Formula & Symmetry & System & Theory & Remark & Result \\
\hline
Be3Pb3S2Se4 & Cm & - & PBEsol & - & optical transition energy (median) 4.099 eV; hole effective mass (harmonic mean over directions) 0.530 m₀ \\
Ac2SH4 & R-3m & - & r²SCAN & doubtful & average electron effective mass 0.70 m₀ \\
CdLaCsCl6 & P312 & - & HSE06 & - & E_f -2.04 eV/atom \\
Pd7Cd & Fm-3m & -2.4% biaxial strain in the (110) plane & r²SCAN & - & average volume per atom 15.1 Å³ per atom \\